Pd4Sr2Ge3As (space group P-4m2, #115) was studied in r2SCAN (remark: metallic, and in good metals electrons carry most of the heat), where its Pugh's ductility index (B/G) equals 3.15, its longitudinal wave speed cL equals 4.22 km s⁻¹, its S-wave velocity VS equals 1.99 km s⁻¹, its average sound speed v_avg equals 2.24 km s⁻¹, its characteristic Debye temperature Θ equals 246 K and its lower limit of lattice thermal conductivity equals 0.62 W m⁻¹ K⁻¹.